We ran binary-encounter-Bethe (BEB) theory on G0W0 levels//ωB97X-D3(BJ) on gaseous NiCl2(AsH3) (name: (arsine)dichloronickel) (remark: not checked against measurements) and found that its peak total electron-impact ionization cross section is 14.4 Å² and its electron energy at the peak of the ionization cross section is 78 eV.